- largely disordered CuTi on an amorphous hafnium oxide substrate, with 4.5 interfacial O atoms per nm²: r2SCAN (remark: a learned potential made the glass) work function of the separated electrode 4.128 eV
- SnTa on an amorphous zirconia substrate: r2SCAN (remark: a learned potential made the glass; this method failed a lab check: effective work function on HfO₂) effective work function 4.313 eV
- largely disordered Hf3Cu on an amorphous hafnium oxide substrate: r2SCAN (remark: a learned potential made the glass; this method failed its lab check) effective work function 3.573 eV
- cubic cobalt chromite (111) on trigonal platinum disulfide (0001): r2SCAN+rVV10 with HSE06 band edges valence band step from the substrate to the film -1.14 eV, conduction band step from the substrate to the film 1.51 eV